Computed values

Compound, Space group, Method, Calculated density [g/cm^3], Formation energy with respect to competing phases [meV atom⁻¹], Cohesive energy [eV/atom], Density of states at the Fermi level [per eV per atom]
La2GaGe2, Immm, r2SCAN+rVV10, 6.72, 111, 4.72, 0.57